We ran DFT (LDA) on In1 P1 S3 (Immm, #71) (remark: doubtful: it relaxed to a cell whose proportions differ from the given one's by over 8%) and found that its formation energy is -0.3 eV/atom.
When As1 Ga4 In3 P6 (R3m, #160) is calculated with DFT-r2SCAN, the formation energy is -0.4 eV/atom.